Simulation summary

| Crystal | Space group | System | Theory | Remark | Result | experiment |
|---|---|---|---|---|---|---|
| trigonal PbCdSSe | P3m1 | uniaxially strained by -0.5% along [11-20] | PET-MAD-S 1.6 (machine-learned potential) | - | volume per atom 24.9 Å3/atom | - |
| orthorhombic TaNb5N6 | Pmm2 | +1% (100) biaxial strain | DFT-LDA | - | calculated band gap 0.00 eV | - |
| hexagonal Hf3Pt | P6_3/mmc | pressurized to 5 GPa | DFT (PBEsol) | - | volume per atom 18.6 Å3/atom | - |
| Ge2SbGaSe5 | P3m1 | - | DFT-LDA | - | formation enthalpy -0.30 eV per atom | - |
| rhombohedral PbSnAs2 | R3m | - | PBE+D3(BJ) | - | cell length a 4.167 Å; unit-cell edge length c 26.80 Å; volumetric mass density 5.880 g/cm^3; average nearest-neighbor distance 2.664 Å | - |
| tetragonal CsPbBrCl2 | P4/mmm | +2.25% [001] uniaxial strain, lateral dimensions fixed | PET-MAD-S 1.6 (machine-learned potential) | - | elastic strain energy 2.775 meV per atom; stress along the uniaxial loading direction (positive for tension) 1.001 GPa | - |
| rhombohedral AgSn2As2 | R-3m | - | PET-MAD-S 1.6 (machine-learned potential) | - | lowest optical phonon frequency at Γ (imaginary shown as negative) 47.69 cm-1 | - |
| rhombohedral B2AsSb | R3m | - | DFT (PBE) | - | cell length a 3.575 Å; unit-cell edge length c 17.53 Å; volumetric mass density 5.604 g/cm^3; average nearest-neighbor distance 2.134 Å | - |
| rhombohedral Sc3GaO6 | R3 | +1.5% (11-20) biaxial strain | PET-MAD-S 1.6 (machine-learned potential) | - | elastic strain energy 4.475 meV per atom; half-trace of the in-plane stress tensor (compression negative) 4.189 GPa | - |
| PtCoSi2 | P21 | - | DFT (PBE) | - | electronic density of states near the Fermi level (within about 0.2 eV) 0.405 states/eV per atom | - |
| Ti2SSe3 | P3m1 | - | PBE+D3(BJ) | - | electronic density of states near the Fermi level (within about 0.4 eV) 0.397 states/eV per atom | - |
| purple plague (AuAl2) | Fm-3m | - | WC | - | electronic density of states near the Fermi level (within about 0.2 eV) 0.302 states/eV per atom; average Fermi velocity 11.02 10⁵ m/s; G_H 40.13 GPa; E_Hill 107.3 GPa; elastic stiffness c11 148.6 GPa; elastic stiffness c12 89.66 GPa | - |
| rhombohedral FeCoO2 | R-3m | - | PET-OMat-S (machine-learned potential) | doubtful: it relaxed to a cell whose proportions differ from the given one's by over 8% | E − E(P3m1 ordering) -0.282 meV per atom | - |
| rhombohedral Li4CoZnIn2 | R3m | -1.6% (10-10) biaxial strain | r2SCAN meta-GGA | - | electronic density of states near the Fermi level (within about 0.2 eV) 0.416 states/eV per atom | - |
| antimony trisulfide | - | freestanding sheet | DFT-LDA | - | EA 4.46 eV | - |
| orthorhombic ordered Sc0.5In0.5N | Pmn2_1 | - | r2SCAN+D3(BJ) | - | total (electronic + ionic) dielectric constant 11.6 | - |
| rhombohedral Li2TaNbO6 | R3 | - | TPSS | - | calculated minimum vertical band gap 3.676 eV | - |
| orthorhombic zinc metasilicate | Ibam | - | DFT (PBE) | - | longest Si bond length in the first coordination shell 1.641 Å | - |
| tetragonal CdGaAlSe4 | I-4 | with the lattice vectors of ZnGaAlSe4 | HSE06 hybrid DFT | - | calculated band gap 2.94 eV | - |
| cubic BaSrZrPbO6 | F-43m | - | SevenNet-l3i5 (machine-learned potential) | - | volume per atom 15.6 Å3/atom | - |
| cubic Li2AgSn | F-43m | pressurized to 5 GPa | DFT (PBEsol) | - | calculated band gap 0.00 eV | - |
| cristobalite-type germanium dioxide | P4_12_12 | - | DFT (PBEsol) | - | volumetric mass density 3.899 g/cm^3; cell length a 4.981 Å | a = 4.99, c = 7.06 Å (α-cristobalite type); GeO2 (phase not stated): density = 4.25 g/cm³ |
| orthorhombic Mg4GdCu | Cmmm | - | PBE+U | - | cell length a 13.61 Å; lattice parameter b 20.42 Å; unit-cell edge length c 3.908 Å | - |
| tetragonal Ba2HgZnO4 | P4/mmm | -2% (001) biaxial strain | DFT (PBE) | - | out-of-plane strain ε_⊥ for the (001) orientation 1.052 % | - |